Simulation summary

crystal & symmetry & case & method & result \\
\hline
CdGePAs & R3m, #160 & under uniaxial strain of -1% in the [0001] direction & DFT (PBEsol) & cell parameter a 4.086 Å; unit cell dimension c 19.96 Å; ρ_calc 5.022 g/cm^3; average nearest-neighbour interatomic distance 2.445 Å; minimum first-shell distance around As 2.375 Å; longest As–neighbour distance in the first coordination sphere 2.533 Å \\
InGaAl2N4 & I-4, #82 & - & DFT (PBEsol) & cell parameter a 4.564 Å; unit cell dimension c 9.056 Å; ρ_calc 5.186 g/cm^3; average nearest-neighbour interatomic distance 1.934 Å; minimum first-shell distance around In 2.132 Å; longest In–neighbour distance in the first coordination sphere 2.132 Å \\